Simulation summary

formula & symmetry & case & theory & remark & result & experimental value \\
\hline
W$_7$Mo & P$\bar{4}$m2 & +3% uniaxial deformation along [110] & GGA-PBEsol & - & mean atomic volume 16.1 Å³/atom & - \\
Ba$_2$TiTaO$_6$ & P4/mmm & - & SevenNet-0 (machine-learned potential) & without LO-TO splitting & ω$_{max}$(Γ) 472 cm⁻¹ & - \\
SnGeSeS3 & P1 & -1.5% uniaxial strain along [001] & SevenNet-0 (machine-learned potential) & - & strain energy per atom 0.466 meV atom⁻¹; tension-positive uniaxial stress -0.311 GPa & - \\
YSc$_2$In$_3$N$_6$ & C2/m & +1% isotropic strain within the (010) plane & GGA-PBE & - & calculated E$_{gap}$ 1.78 eV & - \\
PbZnTe2 & R-3m & - & PET-OMat-S (machine-learned potential) & - & bulk modulus B$_0$ 45 GPa & - \\
Pt7Si4 & Imm2 & +0.5% biaxial strain in the (100) plane & PET-OMat-S (machine-learned potential) & - & mean atomic volume 15.1 Å³/atom & - \\
HfTaC & R3m & - & SevenNet-0 (machine-learned potential) & - & lowest optical-branch frequency at the BZ center (negative for an imaginary mode) 122.4 cm⁻¹ & - \\
Ga$_3$Al$_2$N$_3$Sb$_2$ & R3m & - & GGA-PBEsol & - & near-Fermi-level density of states (DOS, window half-width ≈ 0.2 eV) 0.203 states/eV per atom & - \\
Sn$_4$Se$_5$S$_3$ & Cm & [100] axis strained by +1%, remaining dimensions unchanged & PET-OMat-S+D3(BJ) (machine-learned potential) & - & strain energy per atom 0.607 meV atom⁻¹; tension-positive uniaxial stress 0.770 GPa & - \\
Sn$_4$PbGeS$_6$ & C2/m & - & PET-OMAD-S (machine-learned potential) & - & lowest optical-branch frequency at the BZ center (negative for an imaginary mode) -57.60 cm⁻¹ & - \\
Ca$_4$AlGa$_3$Si$_4$H$_4$ & P3m1 & - & MACE-MPA-0 (machine-learned potential) & - & bulk modulus B$_0$ 60 GPa & - \\
Pt$_2$GeSi & Pmc2$_1$ & +2% isotropic strain within the (001) plane & MS2 & - & calculated E$_{gap}$ 0.00 eV & - \\
Al7Mo & Pm-3 & - & GGA-PBEsol & - & calculated E$_{gap}$ 0.00 eV & - \\
SrMgCuP$_2$ & P3m1 & - & GGA-PBE & - & near-Fermi-level density of states (DOS, window half-width ≈ 0.2 eV) 0.485 states/eV per atom & - \\
Sc$_2$FeRh$_5$B$_2$ & P4/mbm & - & GGA-PBE & - & largest on-site spin moment 3.180 μB & - \\
GaSe & - & two-dimensional (2D) nanosheet & GGA-PBEsol & - & valence band maximum below the vacuum level 5.86 eV & - \\
CdZnSn2O6 & R3 & -1.5% biaxial strain in the (10-10) plane & SevenNet-l3i5 (machine-learned potential) & - & mean atomic volume 12.5 Å³/atom & - \\
GaScInN$_3$ & Imm2 & - & GGA-PBEsol & - & electron band mass 0.16 m_e & - \\
KAs4O6I & P6/mmm & +1.5% biaxial strain in the (0001) plane, other dimensions held & GGA-PBE & - & directional harmonic mean hole mass ⟨1/m$_h$*⟩⁻¹ 1.186 m_e; strain energy per atom 4.233 meV atom⁻¹; direction-averaged in-plane stress σ$_{ip}$ (positive for tension) 2.385 GPa & - \\
InAl$_3$N$_3$As & P3m1 & keeping the InGa$_3$N$_3$As lattice & optB88-vdW & doubtful: the k-mesh, or the interpolation on it, may be too coarse & near-Fermi-level density of states (DOS, window half-width ≈ 0.2 eV) 0.119 states/eV per atom & - \\
RuPdNi$_2$Si$_4$ & Pm & +2.25% uniaxial deformation along [010] & GGA-PBEsol & - & near-Fermi-level density of states (DOS, window half-width ≈ 0.2 eV) 0.290 states/eV per atom; strain energy per atom 2.515 meV atom⁻¹; tension-positive uniaxial stress 2.367 GPa & - \\
β-quartz SiO$_2$ & - & +2% isotropic strain within the (10$\bar{1}$0) plane & HSE06@PBE & - & calculated E$_{gap}$ 7.37 eV & unstrained SiO2 (amorphous, fused silica): band gap 9.0 eV (298 K) \\
Fe$_3$CoPt$_4$ & C2/m & - & GGA-PBE & - & a 9.279 Å; length of lattice vector b 5.438 Å; c-axis length 4.639 Å; ρ 15.03 g cm⁻³; mean NN distance 2.674 Å; cell angle beta (conventional cell) 108.2 ° & - \\
RuPtGeSi & P2$_1$ & +1.5% isotropic strain within the (010) plane & GGA-PBE & - & mean atomic volume 14.6 Å³/atom & - \\
Cd$_4$SeTe$_3$ & Cm & - & HSE06@PBE & - & calculated E$_{gap}$ 1.14 eV & - \\
KScBr$_4$ & Cmmm & - & PBE0 & - & calculated lowest direct bandgap 4.525 eV & - \\
Co$_4$GeSi$_3$ & R3 & (10$\bar{1}$0)-plane biaxial strain: -3.6%, cell clamped out of plane & GGA-PBEsol & - & strain energy per atom 54.27 meV atom⁻¹; direction-averaged in-plane stress σ$_{ip}$ (positive for tension) -23.80 GPa & - \\
AlGaNAs & Pmm2 & - & GGA-PBE & - & ρ 4.646 g cm⁻³; mean NN distance 2.114 Å; a 3.507 Å; length of lattice vector b 3.682 Å; c-axis length 5.137 Å; average of the 2 shortest interatomic distances from the Al site 1.970 Å & - \\
SnSiGe2 & P31m & - & GFN1-xTB (tight binding) & - & mean atomic volume 25.6 Å³/atom & - \\
Bi$_4$GaAlSb$_6$ & Pm & - & PET-OMat-S (machine-learned potential) & without LO-TO splitting & ω$_{max}$(Γ) 252 cm⁻¹ & - \\
Li$_2$CoCr$_3$O$_8$ & P$\bar{1}$ & - & r2SCAN meta-GGA & - & net spin moment 0.50 μ_B/atom & - \\
MgSiO$_3$ & R32 & - & GGA-PBEsol & - & electron band mass 0.38 m_e & - \\